At the HSE06 + spin-orbit coupling level, holes in Ba(BrO3)2·H2O (C2/c) (remark: The holes are so heavy that they may hop rather than move in bands, which the calculation assumes) shows an absolute Seebeck coefficient S(T = 600 K) at doping level N = 1e+18 cm⁻³ of 807 uV/K, an absolute Seebeck coefficient S(T = 600 K) at doping level N = 1e+19 cm⁻³ of 608 uV/K, an absolute Seebeck coefficient S(T = 600 K) at doping level N = 1e+20 cm⁻³ of 410 uV/K and an absolute Seebeck coefficient S(T = 600 K) at doping level N = 1e+21 cm⁻³ of 210 uV/K.